{"compound": "CrGaSe3", "space_group": "#36", "method": "sX-LDA", "net magnetic moment [μB per atom]": 0.60}
{"compound": "TiIr2Ga", "space_group": "#123", "system": "point defect Sn_{Ga}, 1 in 8", "method": "r²SCAN+SOC", "density of states within about 0.4 eV of the Fermi level [states/eV per atom]": 0.522}
{"compound": "Sr2AlNbO6", "space_group": "Fm-3m", "system": "Zn substituting for Al, 1 in 4", "method": "DFT-HSE06", "remark": "doubtful", "net spin moment of the cell [μB]": 1}
{"compound": "(100) KBiO2 surface", "space_group": "#15", "system": "9.6 Å film", "method": "DFT-HSE06", "calculated smallest direct gap [eV]": 3.144}